[r2SCAN+rVV10] CaCuScTe3 (space group C2/m): distance between the nearest copper and tellurium atoms = 2.58 Å, distance between the nearest scandium and tellurium atoms = 2.90 Å, distance between the nearest calcium and tellurium atoms = 3.10 Å
[r2SCAN+rVV10] NaTl4In3Br8 (space group R-3m): distance between the nearest sodium and bromine atoms = 3.09 Å, distance between the nearest indium and bromine atoms = 3.24 Å, distance between the nearest thallium and bromine atoms = 3.27 Å
[r2SCAN] Rb2Mg(CO3)2 (space group R-3m): distance between the nearest carbon and oxygen atoms = 1.29 Å, distance between the nearest magnesium and oxygen atoms = 2.11 Å, distance between the nearest rubidium and oxygen atoms = 2.83 Å
[r2SCAN] HfIrCu4 (space group F-43m): Cu–Cu nearest-neighbor distance = 2.39 Å, distance between the nearest hafnium and copper atoms = 2.82 Å, distance between the nearest iridium and copper atoms = 2.82 Å
[r2SCAN] SrMgGe3 (space group Cmcm): Ge–Ge nearest-neighbor distance = 2.46 Å, distance between the nearest magnesium and germanium atoms = 2.71 Å, distance between the nearest strontium and germanium atoms = 3.30 Å
[r2SCAN+rVV10] Sr4Bi11 (space group P-1): Bi–Bi nearest-neighbor distance = 3.22 Å, distance between the nearest strontium and bismuth atoms = 3.44 Å
[r2SCAN] Ag2Cu2F7 (space group Fd-3m): distance between the nearest copper and fluorine atoms = 1.96 Å, distance between the nearest silver and fluorine atoms = 2.24 Å
[r2SCAN] Sc2Pt2In3Ge (space group Cm): distance between the nearest platinum and germanium atoms = 2.54 Å, distance between the nearest platinum and indium atoms = 2.71 Å, distance between the nearest scandium and platinum atoms = 2.83 Å, distance between the nearest scandium and germanium atoms = 2.92 Å
[r2SCAN] ordered LiBr0.8Cl0.2 (space group P3m1): distance between the nearest lithium and chlorine atoms = 2.35 Å, distance between the nearest lithium and bromine atoms = 2.51 Å
[r2SCAN+rVV10] EuZrI6 (space group C2/c): distance between the nearest zirconium and iodine atoms = 2.87 Å, distance between the nearest europium and iodine atoms = 3.17 Å
[r2SCAN] Li2B2S7 (space group C2/c): distance between the nearest boron and sulfur atoms = 1.90 Å, distance between the nearest lithium and sulfur atoms = 2.63 Å
[r2SCAN+rVV10] C6H6N2O2 (space group P21/c): distance between the nearest hydrogen and nitrogen atoms = 1.01 Å, distance between the nearest carbon and hydrogen atoms = 1.08 Å, distance between the nearest oxygen and nitrogen atoms = 1.24 Å, distance between the nearest carbon and nitrogen atoms = 1.34 Å
[r2SCAN+U+rVV10] CsMgMn2I8 (space group R-3): distance between the nearest manganese and iodine atoms = 2.67 Å, distance between the nearest magnesium and iodine atoms = 2.91 Å, distance between the nearest cesium and iodine atoms = 4.12 Å
[r2SCAN+rVV10] NH4H2PO3 (space group P2_1/c): distance between the nearest hydrogen and oxygen atoms = 1.00 Å, distance between the nearest nitrogen and hydrogen atoms = 1.03 Å, distance between the nearest hydrogen and phosphorus atoms = 1.40 Å, distance between the nearest phosphorus and oxygen atoms = 1.51 Å
[r2SCAN] Zr4Mn3Ir (space group P2/m): distance between the nearest zirconium and iridium atoms = 2.81 Å, distance between the nearest zirconium and manganese atoms = 2.81 Å
[r2SCAN] ScFeZn11 (space group C2/m): distance between the nearest iron and zinc atoms = 2.50 Å, Zn–Zn nearest-neighbor distance = 2.52 Å, distance between the nearest scandium and zinc atoms = 3.03 Å